Calculated properties

harmonic transition-state theory on rev-vdW-DF2 predicts that the reaction Al(C2H5)3* → Al(C2H5)2* + C2H5* on Al-terminated θ-CuAl2(001) precovered with 1.1 iPr-amd per nm² (1.83 nm² cell, iPr-amd: N,N'-diisopropylacetamidinate) (remark: this method missed its lab check on clean surfaces' barriers; no saddle was found on the path; may be too fast, as any rise to the separated fragments isn't counted) has a log10 of the reactive uptake coefficient at 300 °C, excluding site blocking by the layer of 0.0.

rev-vdW-DF2 predicts that OH adsorbed on the Ir(100) surface (remark: this method missed its lab check) has a formation energy referenced to gas-phase H2O and H2 of -0.36 eV.

HSE06 on r2SCAN geometries predicts that an In atom (bonded to 5 O; 3.71 Å from the defect) at an O vacancy holding one H (charge +1; as H on metal; the missing O was bonded to 3 In and 1 Zn; nearest metals In at 2.1 Å, In at 2.2 Å, In at 2.6 Å, Zn at 3.3 Å and In at 3.4 Å) in non-crystalline In-Zn oxide of metal composition In:Zn = 5:1 (remark: such values missed their lab check, which had only other elements; a learned potential made the glass; the sign means little, as η is near 1) has a ¹¹⁵In NQCC (C_Q) of 124 MHz.

transition-state theory on rev-vdW-DF2//r2SCAN+rVV10 gives the etch step (*Ge)2(*GeH)GeCl + HF(g) → (*Ge)2GeClF + *GeH2 (HF breaking the Ge-Ge dimer bond) on Ge(100)-(2×1), with one H on each dimer atom (1.28 nm² cell) (remark: r2SCAN+rVV10 missed its lab check on barriers) a common logarithm of the rate in s⁻¹ per empty site for crossing the barrier from the gas at 1 Torr and 25 °C of -13.3, a common logarithm of the rate in s⁻¹ per empty site for crossing the barrier from the gas at 1 Torr and 250 °C of -6.2, a common logarithm of the rate in s⁻¹ per empty site for crossing the barrier from the gas at 1 Torr and 600 °C of -2.3, a log base 10 of the per-second reaction rate constant of the adsorbed species at 25 °C of -9.3, a log base 10 of the per-second reaction rate constant of the adsorbed species at 250 °C of 0.1 and a log base 10 of the per-second reaction rate constant of the adsorbed species at 600 °C of 5.0.

PBE0-D3(BJ) on r2SCAN+rVV10 geometries predicts that the reaction Si-O + HBr → Si-Br + H-O of one molecule with one Si-O bond in MgSiO3 with an amorphous structure (at one 1.61 Å bond picked as typical, with the attacked Si bonded to 4 O, and the leaving O to 1 Si and 2 Mg at angles of 112° and 125° to the bond) (remark: a learned potential made the glass; the molecule splits at another bond first) has a calculated supercell band gap at Γ in the product state of 6.46 eV.

LAK on r2SCAN geometries gives a Ga atom (bonded to 4 O; 3.00 Å from the defect) at interstitial H (charge -1; as H on metal; nearest metals Ga at 1.5 Å, Ga at 3.0 Å, Ga at 3.0 Å, Ga at 3.2 Å and Ga at 3.3 Å) in non-crystalline In-Ga oxide of metal composition In:Ga = 1:5 (remark: such values missed their lab check; a learned potential made the glass; usually not the lowest form at this charge; the sign means little, as η is near 1) a ⁷¹Ga C_Q of 14.6 MHz.

DFT (r2SCAN) gives Co diffusion in bulk Ru (remark: this method missed its lab check) an activation enthalpy of diffusion, including any defect formation enthalpy of 4.80 eV.

HSE06//r2SCAN+rVV10 gives the removal of one surface atom as GaCl3(g) on GaN(0001), with OH on three in four of the top Ga atoms and H2O on the rest, after adsorbing 5.7 HCl per nm² (1.05 nm² cell) (remark: not checked against measurements; a rebuilt layer, which a real surface needn't reach; an upper bound; the polar slab has an unscreened field; the starting surface has a lower form) an energy cost of removal at the easiest site found, with any ligands abstracted from the surface of 2.77 eV.

DD-RSH-CAM predicts that argon in an interstitial position (Ar_i) in ordered Sc0.125Al0.875N in Cm (an ordered alloy) (remark: the carriers may be the host's own; a lower state may be missing; the guest may have taken a host atom's site; a charge may not be stable; not converged with the cell's size; this method missed its lab check) has a trap level Et − Ev (2+/1+) of 2.36 eV and a trap depth Ec − Et (2+/1+) of 3.65 eV.

r2SCAN+rVV10 predicts that an MFM capacitor at V = 0 (film: Pca21 ZrO2 (001), both electrodes: TiN (111) with Ti termination) (8 cation planes thick, rock-salt TiN strained to fit the film, abrupt single-domain model, polarization counted from cubic fluorite, with 1/2 O added and 1/2 H added for each outermost cation at its top interface, polarized toward the top interface, at the interface that the polarization points away from) (remark: not checked against measurements) has a 2D density of O(film)···Ti(electrode) close contacts of 22.5 per nm², a min. contact length (film O to electrode Ti) of 2.08 Å, a mean contact distance between the film's oxygen and the electrode's titanium atoms of 2.15 Å, a 2D density of Zr(film)···Ti(electrode) close contacts of 26.3 per nm², a min. contact length (film Zr to electrode Ti) of 2.92 Å and a mean contact distance between the film's zirconium and the electrode's titanium atoms of 3.46 Å.

optB88-vdW//rev-vdW-DF2 gives the reaction TiCpCl3* → TiCpCl2* + Cl* on Si-terminated C54-TiSi2(111) precovered with 8.8 Cl per nm² (1.36 nm² cell) (remark: the same calculation in rev-vdW-DF2 missed its lab check on clean surfaces' barriers; the surface itself rearranges; the layer rearranges into a lower form than its reference; the layer has a lower arrangement that the search missed; counts from the reactant's rearranged layer; the top may be too high, as its layer is in a higher form than the reactant's; the search may have missed a lower arrangement of the layer; may include a further rebuilding of the surface; no saddle, and the path may rise further) an energy barrier of the proposed pathway from the adsorbed reactant of 2.09 eV.

r2SCAN+rVV10 gives the ligand transfer F* + HCl → Cl* + HF, which hands Cl to a top Sc atom (originally bonded to 6 F) on ScF3(100) surface at a six-coordinate site (1.62 nm² cell) a r(Cl-Sc) at the TS, bond formed of 2.70 Å, a r(H-F) at the TS, bond formed of 1.51 Å, a hydrogen-chlorine distance in the transition-state geometry, for the bond that breaks of 1.35 Å, a fluorine-scandium distance in the transition-state geometry, for the bond that breaks of 2.50 Å and a minimum possible magnitude of the TS imaginary frequency of 109 1/cm.

RPBE//r2SCAN+rVV10 gives the etch step *Hf + *OH + HF(g) + HF(g) → *Hf-F + HF(g) + H2O(g) (HF turning OH into H2O, with a second HF as the proton's relay) on hydroxylated m-HfO2(001) [7.6 bridging OH nm⁻²] (1.06 nm² cell) (remark: not checked against measurements; a better way to the gas may need less; no saddle was found; the barrier from the intact adsorbed state is unknown) an Ea,overall (largest rise from any state to a later one, incl. desorption) of 0.73 eV.

harmonic transition-state theory on RPBE//rev-vdW-DF2 gives the reaction TiBr4* → TiBr3* + Br* on Al-terminated γ-TiAl(110) precovered with 6.6 C2H5 per nm² (1.37 nm² cell) (remark: the barrier may be too high, as the path starts above the reactants' lowest state; the surface itself rearranges; may include the slab's own magnetism; the layer rearranges into a higher form than its reference, and a lower one may exist; may include a further rebuilding of the surface; may be too fast, as any rise to the separated fragments isn't counted) a log10 of the reactive uptake coefficient at 300 °C, excluding site blocking by the layer of -32.8.

HSE06 on r2SCAN geometries predicts that Sn-doped diamond (Fd-3m) with [Sn] = 5.5×10²¹ cm⁻³ (3.12 at.% on C sites) (periodic array of neutral dopants, at the undoped r2SCAN lattice, no spin-orbit coupling) (remark: not checked against measurements) has a dopant-induced energy shift of the lowest-lying state split from the valence-band edge of -1.535 eV, a spectral weight carried by the lowest component of the split valence band maximum of 29 %, an energy of the second-lowest VBM-derived level in the doped crystal relative to the undoped VBM of 0.773 eV and a spectral weight w of the second-lowest-lying state split from the VB edge of 62 %.

r2SCAN+rVV10 gives perovskite LaLuO3 ((111) film at -2% biaxial strain, space group P21/c, pseudocubic axes a ≤ b ≤ c) (remark: this method missed its lab check; r2SCAN+rVV10 missed a lab check of how strain shifts anatase's soft mode) a soft-mode frequency along the a axis of 94 1/cm, a soft-mode frequency (E ∥ b) of 137 1/cm, a soft-mode frequency along the c axis of 137 1/cm, a fraction of the a-axis ionic permittivity due to the soft mode of 0.25, a soft-mode dielectric strength normalised to the sum over all polar phonons (E ∥ b) of 0.17 and a ratio of the soft-mode dielectric strength to the ionic permittivity along c of 0.17.

transition-state theory on HSE06-D3(BJ)//r2SCAN+rVV10 with a CCSD(T) cluster correction gives the etch step (*O)SiF2(CH3) + H2O(g) → *OH + SiF2(CH3)(OH)(g) (H2O breaking the last Si-O back bond) on α-cristobalite SiO2(101) with 4.9 single silanols per nm² (1.63 nm² cell) (remark: r2SCAN+rVV10 missed its lab check on barriers) a common logarithm of the rate in s⁻¹ per empty site for crossing the barrier from the gas at 1 Torr and 25 °C of -17.0, a common logarithm of the rate in s⁻¹ per empty site for crossing the barrier from the gas at 1 Torr and 250 °C of -9.1, a common logarithm of the rate in s⁻¹ per empty site for crossing the barrier from the gas at 1 Torr and 600 °C of -4.8, a log base 10 of the per-second reaction rate constant of the adsorbed species at 25 °C of -16.4, a log base 10 of the per-second reaction rate constant of the adsorbed species at 250 °C of -4.4 and a log base 10 of the per-second reaction rate constant of the adsorbed species at 600 °C of 2.0.

r2SCAN+rVV10 gives wurtzite-type AlN with calcium substituted on 16.7% and zirconium on 16.7% of the cation sites ((0001) film at +2% biaxial strain, one quasi-random Al32Ca8Zr8N48 cell, lowest unconstrained path found for polarization reversal in 48 formula units) (remark: not checked against measurements) a ferroelectric switching barrier of 38.2 meV per formula unit.

DFT (r2SCAN) gives a nickel atom occupying a zinc lattice site (Ni_Zn) in ordered ZnSe0.25S0.75 in P-43m (an ordered alloy) a Q_Bader(Ni), q = +1 of 0.85 e, a Q_Bader(Ni), q = 0 of 0.83 e and a Q_Bader(Ni), q = -1 of 0.53 e.

r2SCAN on r2SCAN+rVV10 geometries gives one Ne atom in Sc2O3 with an amorphous structure (at one cell's bottleneck, in a ring of 4 Sc and 4 O atoms, centred 1.92 Å from the nearest atom of the undisturbed glass, closest contact Ne to O 2.16 Å) (remark: not checked against measurements; a learned potential made the glass) a bottleneck energy of the easiest permeation path through the glass, relative to the permeant in vacuum of 2.27 eV and a percolation barrier for diffusion through the glass, measured from the deepest site of 1.37 eV.

LC-ωPBE-D3(BJ)/SMD//B3LYP-D4 predicts that the wet-etch step in which aqueous F⁻ breaks the Si-C bond of the SiC or SiCO model cluster SiF3-C(SiH3)3 (3 further explicit waters, etchant at 1 mol/L, associative path) (remark: this method missed its lab check; rough, as its top isn't a saddle) has a largest free energy barrier at 25 °C measured from the reactants or any preceding minimum of 104.5 kJ/mol and a base-10 logarithm of the per-bond Eyring rate in s⁻¹ at 25 °C and an etchant concentration of 1 mol L⁻¹ of -5.5.

DFT-PBEsol gives Ruddlesden-Popper Ca4Hf3O10 ((001) film at 0% biaxial strain, space group P21/c, the ideal Ruddlesden-Popper cell's axes a ≤ b) (remark: the same calculation in PBEsol on the r2SCAN+rVV10 structure missed its lab check; the Ruddlesden-Popper cell can't hold tilts that may lower it) an optical relative permittivity parallel to a of 4.27, a high-frequency dielectric constant along b of 4.27 and an ε∞ (E ∥ c) of 4.21.

DFT-PBEsol gives CoFe in Pm-3m (in shear on (110) along [1-11], other stresses relaxed) a Cauchy shear stress τ under 1.4% shear deformation of 1.01 GPa, a Cauchy shear stress τ under 3.5% shear deformation of 2.48 GPa, a Cauchy shear stress τ under 7% shear deformation of 4.81 GPa, a Cauchy shear stress τ under 10.5% shear deformation of 6.61 GPa, a Cauchy shear stress τ under 14% shear deformation of 7.63 GPa and a Cauchy shear stress τ under 16.2% shear deformation of 7.79 GPa.

r2SCAN+rVV10//rev-vdW-DF2 predicts that atomic O adsorbed on the Al-terminated (110) surface of D0₂₃ ZrAl3 (1.47 nm² cell) (remark: not checked against measurements; the surface itself rearranges; lies above a mixture of thinner and denser layers in rev-vdW-DF2) has an integral formation energy per adsorbate at 8.2 nm⁻², referred to gaseous O2 of -4.53 eV, an integral formation energy per adsorbate at 12.2 nm⁻², referred to gaseous O2 of -4.57 eV and an integral formation energy per adsorbate at 16.3 nm⁻², referred to gaseous O2 of -4.66 eV.

hybrid DFT (HSE06) gives H at an interstitial site in amorphous In-Ga oxide (In:Ga = 2:1 at. ratio) (180-atom sample no. 5, Fermi level at the conduction band minimum, against ½H2) (remark: a learned potential made the glass; not checked against measurements) a defect formation energy at the lowest-energy site (q = -1, OH beside two trapped electrons) of 0.45 eV.

DD-r2SCAN predicts that the carbon–phosphorus complex (C_i–P_Si) in 4H-SiC (in its lowest form at each charge) (remark: the spin is unsure; not checked against measurements) has a trap level Et − Ev (1+/0) of 1.75 eV, a dε(+1/0)/dP, referenced to the VBM of -5 meV/GPa and a pressure coefficient of EC − ε(+1/0) of 8 meV/GPa.

DFT (r2SCAN) predicts that an O atom (bonded to 3 Ga; 2.76 Å from the defect) at an O vacancy holding two H (charge +2; as one H on metal and a hydroxyl; the missing O was bonded to 3 Ga; nearest metals Ga at 1.9 Å, Ga at 2.3 Å, Ga at 2.5 Å, Ga at 2.7 Å and Ga at 2.9 Å) in glassy Ga2O3 (remark: such values missed their lab check; a learned potential made the glass) has a ¹⁷O quadrupole coupling constant (C_Q) of 4.71 MHz and an EFG asymmetry parameter η of 0.37.

r2SCAN+rVV10 predicts that the band of the O-H stretch of hydrogen-bonded OH bonded to two Al (the higher in wavenumber of 2 such; one mode per cell) at the reacting site after the step O-H* + O-HfCl3* → (O)2HfCl2* + HCl (earlier: HfCl4 binds at O-H and loses Cl as HCl) on hydroxylated α-Al2O3(0001), with 15.3 bridging OH per nm² (1.4 nm² cell) (remark: such values missed their lab check in r2SCAN+rVV10; the product may have lower forms; rough for a hydrogen-bonded group) has a Morse estimate of the anharmonic vibrational wave number of 3454 1/cm.

hybrid DFT (HSE06) predicts that the gallium–aluminum complex (Ga_Mg–Al_Mg) in B1 MgO (in its lowest form at each charge) (remark: not checked against measurements) has a V_rel (q = 0) of 9.9 Å^3, a lowest (most negative or least positive) strain derivative of the formation energy among defect orientations, (001) biaxial tension, q = 0 of -145 meV/%, a maximum dE_f/dε over defect orientations for biaxial tensile strain in the (001) plane, charge state 0 of -139 meV/%, a lowest slope of formation energy vs. tensile strain among defect orientations, uniaxial stress along [110], charge 0 of -98 meV/% and a strain derivative of the defect formation energy for uniaxial stress along [110] (tensile strain positive), charge state 0, maximum over defect orientations of -40 meV/%.

HSE06 on r2SCAN geometries gives an In atom (bonded to 6 O; 3.74 Å from the defect) at an O vacancy (charge 0; the missing O was bonded to 1 In, 1 Ga and 2 Zn; nearest metals Zn at 1.8 Å, In at 1.9 Å, Zn at 1.9 Å, Ga at 2.5 Å and Zn at 3.4 Å) in amorphous phase of In-Ga-Zn-O with 1:1:2 cation stoichiometry (remark: such values missed their lab check, which had only other elements; a learned potential made the glass) a ¹¹⁵In NQCC (C_Q) of 168 MHz.

binary-encounter-Bethe (BEB) theory on G0W0 levels//ωB97X-D3(BJ) predicts that gaseous SiH2(PH3) (name: dihydrido(phosphine)silicon) (remark: not checked against measurements) has a total electron ionization cross section at 70 eV of 10.1 Å², a total electron ionization cross section at 100 eV of 9.21 Å², a total electron ionization cross section at 200 eV of 6.64 Å², a total electron ionization cross section at 500 eV of 3.61 Å² and a total electron ionization cross section at 1000 eV of 2.12 Å².

r2SCAN+rVV10//rev-vdW-DF2 predicts that *BH3 → *BH2 + *H on Mo(321) predosed with bromine to 7.2 atoms nm⁻² (1.11 nm² cell) (remark: not checked against measurements) has a surface reaction energy ΔE, each adsorbate in its own cell of -0.59 eV.